The (11-20) surface of CuPt-ordered Ga2AsSb (R3m) (10.6 Å film) was studied in GGA-PBE, where its surface energy equals 0.44 J m⁻².
Within PET-OMat-S (machine-learned potential), a (001)-oriented surface of B20 MnSi (P2_13, cubic) (8.9 Å film) is found to have a surface energy of 2.06 J m⁻².
A (111)-oriented surface of Ir (8.9 Å film) was studied in PET-MAD-S 1.6 (machine-learned potential), where its surface energy equals 2.46 J m⁻².
Experimentally, CTa (phase not stated) has a mean surface energy of 1.29 J/m² (1373 K). Within GGA-PBEsol, a (110)-oriented surface of cubic CTa (4.7 Å film) is found to have a surface energy of 3.78 J m⁻².
The (10-10) surface of CoFe (R-3m) (5.7 Å film) was studied in GGA-PBEsol, where its surface energy equals 2.78 J m⁻².
The (10-11) surface of RhCo (R-3m) (4.5 Å film) was studied in GGA-PBEsol, where its surface energy equals 2.53 J m⁻².
Within GGA-PBE, a (110)-oriented surface of NNaO2 (Imm2, orthorhombic) (6.1 Å film) is found to have a surface energy of 0.10 J m⁻².
A (100)-oriented surface of tetragonal O3SrTi (I4/mcm, tetragonal) (8.3 Å film) was studied in GGA-PBE, where its surface energy equals 0.93 J m⁻².
Within PET-OMat-S (machine-learned potential), a (010)-oriented surface of C3MoNbW (Amm2, orthorhombic) (8.9 Å film) is found to have a surface energy of 3.12 J m⁻².
The (001) surface of TaGaAs (C2) (18.0 Å film) was studied in DFT-LDA (remark: doubtful: it includes the strain energy of another functional's geometry), where its surface energy equals 1.92 J m⁻².
The (110) surface of CsCl-type LiPd (Pm-3m) (6.2 Å film) was studied in revPBE, where its surface energy equals 0.88 J m⁻².
A (11-20)-oriented surface of AgAl3 (P-6m2, hexagonal) (13.0 Å film) was studied in r²SCAN, where its surface energy equals 1.02 J m⁻².
Within r²SCAN, the (100) surface of theta-Al2Cu (I4/mcm) (9.0 Å film) is found to have a surface energy of 1.46 J m⁻².
Experimentally, O2Zr (monoclinic, P21/c) has a mean surface energy of 2.9 J/m² (surface enthalpy, hydrated surface, averaged over facets, calorimetry on nanoparticles). Within r²SCAN, a (001)-oriented surface of m-O2Zr (10.6 Å film) (remark: doubtful: it includes the strain energy of another functional's geometry) is found to have a surface energy of 1.58 J m⁻².
A (001)-oriented surface of C3HfTa2 (Immm, orthorhombic) (9.6 Å film) was studied in GGA-PBE, where its surface energy equals 3.63 J m⁻².
Within GGA-PBE, a (101)-oriented surface of FeO (P4_2/mmc, tetragonal) (9.9 Å film) (remark: not the ground state) is found to have a surface energy of 0.33 J m⁻².
Within DFT-LDA, a (110)-oriented surface of Al2IrRh (P4/mmm, tetragonal) (8.4 Å film) (remark: doubtful: it includes the strain energy of another functional's geometry) is found to have a surface energy of 2.26 J m⁻².
Within DFT-LDA, a (11-20)-oriented surface of BeS3Zn2 (P3m1, trigonal) (5.5 Å film) (remark: doubtful: it includes the strain energy of another functional's geometry) is found to have a surface energy of 0.69 J m⁻².
A (110)-oriented surface of Co3Ru2Si5 (P4/mmm, tetragonal) (8.1 Å film) was studied in r²SCAN (remark: doubtful: it includes the strain energy of another functional's geometry), where its surface energy equals 1.11 J m⁻².
Within r2SCAN+rVV10, a (100)-oriented surface of MoTaW (I4mm, tetragonal) (9.5 Å film) is found to have a surface energy of 4.23 J m⁻².
Within GGA-PBE, the (11-20) surface of BaAg2S2 (P-3m1) (4.3 Å film) (remark: doubtful: it includes the strain energy of another functional's geometry) is found to have a surface energy of 0.44 J m⁻².
Within GGA-PBE, the (100) surface of La2Cu2Cd (Cmmm) (6.5 Å film) is found to have a surface energy of 0.97 J m⁻².
In the lab, Co (Fm-3m) shows a mean surface energy of 1.95 J/m² (solid at melting point). Within MACE-MPA-0 (machine-learned potential), the (111) surface of Co (Fd-3m) (9.4 Å film) is found to have a surface energy of 2.45 J m⁻².
A (11-20)-oriented surface of IrMo (P-6m2, hexagonal) (5.5 Å film) was studied in MACE-MPA-0 (machine-learned potential), where its surface energy equals 3.00 J m⁻².
The (100) surface of TiPtSi2 (Pmn21) (6.0 Å film) was studied in DFT-LDA (remark: doubtful: it includes the strain energy of another functional's geometry), where its surface energy equals 1.55 J m⁻².
A (001)-oriented surface of N3TiZr2 (I4/mmm, tetragonal) (6.8 Å film) was studied in r2SCAN+rVV10 (remark: doubtful: it includes the strain energy of another functional's geometry), where its surface energy equals 1.57 J m⁻².
Within GGA-PBE, a (11-20)-oriented surface of As2In3P (P3m1, trigonal) (6.5 Å film) is found to have a surface energy of 0.52 J m⁻².
Within GGA-PBE, a (100)-oriented surface of PdPtSi (I-4m2, tetragonal) (6.1 Å film) (remark: doubtful) is found to have a surface energy of 1.16 J m⁻².
The (11-20) surface of Au3AgIn (P3m1) (6.9 Å film) was studied in GGA-PBEsol (remark: doubtful: it includes the strain energy of another functional's geometry), where its surface energy equals 0.89 J m⁻².
A (0001)-oriented surface of phenacite-type Ge3N4 (4.7 Å film) was studied in PET-OMat-S (machine-learned potential), where its surface energy equals 2.00 J m⁻².
A (100)-oriented surface of Ge2Re (C2/m, monoclinic) (12.0 Å film) was studied in r2SCAN+D3(BJ) (remark: doubtful: it includes the strain energy of another functional's geometry), where its surface energy equals 2.01 J m⁻².
A (001)-oriented surface of B20 CoSi (P2_13, cubic) (11.0 Å film) was studied in GGA-PBEsol, where its surface energy equals 2.25 J m⁻².